Computed values

orthorhombic Nb1 Pt1 Rh1 V1 (Pmmm)
functional: r²SCAN
remark: metallic, and in good metals electrons carry most of the heat
ratio of bulk modulus to shear modulus: 2.00
longitudinal acoustic velocity: 5.54 km/s
transverse elastic wave velocity v_t: 3.04 km/s
Debye velocity: 3.39 km/s
Debye temperature θ_D: 409 K
κ_L,min: 1.1 W/(m·K)

Zr2PS2 (R-3m)
functional: r2SCAN+rVV10
ρλ along the worst axis: 194 ×10⁻¹⁶ Ω m²